Simulation summary

Formula & Method & Remark & Result \\
\hline
lone rhodium adatom at a B step on Rh(111) whose edge has antimony in every second site & transition-state theory on r2SCAN+rVV10 with PBEsol's prefactor & this method missed its lab check on barriers; the adatom is metastable, as it's lower once it enters or rearranges the surface; the slab's magnetism may be an artefact; the added element's arrangement is assumed; the prefactor is assumed, and may be tenfold off & exchange rate per path for step descent at 25 °C 65 s⁻¹; exchange rate per path for step descent at 100 °C 8400 s⁻¹; exchange rate per path for step descent at 250 °C 2.1e+06 s⁻¹; exchange rate per path for step descent at 400 °C 4.6e+07 s⁻¹ \\
a single Ru adatom at an A step (with a square microfacet) of fcc Co(111) & transition-state theory on RPBE & the same calculation in r2SCAN+rVV10 missed its lab check on barriers; the prefactor is assumed, and may be tenfold off & exchange rate per path for step descent at 25 °C 1.1e+09 s⁻¹; exchange rate per path for step descent at 100 °C 5e+09 s⁻¹; exchange rate per path for step descent at 250 °C 2.8e+10 s⁻¹; exchange rate per path for step descent at 400 °C 7.1e+10 s⁻¹ \\
isolated Ru adatom at the B step of Ru(0001) (triangular microfacet) whose edge row has Sn in every third site & transition-state theory on RPBE with PBEsol's prefactor & the same calculation in r2SCAN+rVV10 missed its lab check on barriers; functionals disagree on its spin; the added element's arrangement is assumed; the prefactor is assumed, and may be tenfold off & exchange rate per path for step descent at 25 °C 1.4e+08 s⁻¹; exchange rate per path for step descent at 100 °C 1.1e+09 s⁻¹; exchange rate per path for step descent at 250 °C 1.1e+10 s⁻¹; exchange rate per path for step descent at 400 °C 4e+10 s⁻¹ \\
single Cu adatom at an Bi-substituted A-type step of Cu(111), with every second edge atom replaced by Bi & transition-state theory on r2SCAN+rVV10 & this method missed its lab check on barriers; the adatom is metastable, as it's lower once it enters or rearranges the surface; the added element's arrangement is assumed; the prefactor is assumed, and may be tenfold off & exchange rate per path for step descent at 25 °C 44000 s⁻¹; exchange rate per path for step descent at 100 °C 1.5e+06 s⁻¹; exchange rate per path for step descent at 250 °C 8.6e+07 s⁻¹; exchange rate per path for step descent at 400 °C 8.1e+08 s⁻¹ \\
single Pt adatom at a close-packed step on vicinal Mo(110) & transition-state theory on r2SCAN+rVV10 & this method missed its lab check on barriers; the slab's magnetism may be an artefact; the prefactor is assumed, and may be tenfold off & exchange rate per path for step descent at 25 °C 0.0013 s⁻¹; exchange rate per path for step descent at 100 °C 1.3 s⁻¹; exchange rate per path for step descent at 250 °C 3400 s⁻¹; exchange rate per path for step descent at 400 °C 260000 s⁻¹ \\
Au/Au(111), single adatom at an A-type step & transition-state theory on RPBE with r2SCAN+rVV10's prefactor & the same calculation in r2SCAN+rVV10 missed its lab check on barriers; the prefactor is assumed, and may be tenfold off & exchange rate per path for step descent at 25 °C 1.8e+08 s⁻¹; exchange rate per path for step descent at 100 °C 1e+09 s⁻¹; exchange rate per path for step descent at 250 °C 8e+09 s⁻¹; exchange rate per path for step descent at 400 °C 2.5e+10 s⁻¹ \\
a single Ir adatom at a B step (with a triangular microfacet), with Ge in every second site of its edge, of Ir(111) & transition-state theory on PBEsol with r2SCAN+rVV10's prefactor & the same calculation in r2SCAN+rVV10 missed its lab check on barriers; the adatom is metastable, as it's lower once it enters or rearranges the surface; the added element's arrangement is assumed; the prefactor is assumed, and may be tenfold off; only a scale, as the barrier is under 3 kT & exchange rate per path for step descent at 250 °C 1.4e+11 s⁻¹; exchange rate per path for step descent at 400 °C 2.6e+11 s⁻¹ \\
single Cu adatom at a close-packed step on vicinal Ta(110) & transition-state theory on r2SCAN+rVV10 with PBEsol's prefactor & this method missed its lab check on barriers; the program warned about an electronic state; the slab's magnetism may be an artefact; the prefactor is assumed, and may be tenfold off & exchange rate per path for step descent at 25 °C 3.9e-05 s⁻¹; exchange rate per path for step descent at 100 °C 0.082 s⁻¹; exchange rate per path for step descent at 250 °C 500 s⁻¹; exchange rate per path for step descent at 400 °C 63000 s⁻¹ \\
single Cu adatom at a close-packed step on vicinal Ag(100) & transition-state theory on r2SCAN+rVV10 & this method missed its lab check on barriers; the prefactor is assumed, and may be tenfold off & exchange rate per path for step descent at 25 °C 5.2e+06 s⁻¹; exchange rate per path for step descent at 100 °C 7.7e+07 s⁻¹; exchange rate per path for step descent at 250 °C 1.7e+09 s⁻¹; exchange rate per path for step descent at 400 °C 9.3e+09 s⁻¹ \\
lone aluminum adatom at a B step on Al(111) whose edge has indium in every second site & transition-state theory on PBEsol with r2SCAN+rVV10's prefactor & the same calculation in r2SCAN+rVV10 missed its lab check on barriers; the adatom is metastable, as it's lower once it enters or rearranges the surface; the added element's arrangement is assumed; the prefactor is assumed, and may be tenfold off & exchange rate per path for step descent at 25 °C 4.9e+10 s⁻¹; exchange rate per path for step descent at 100 °C 1.1e+11 s⁻¹ \\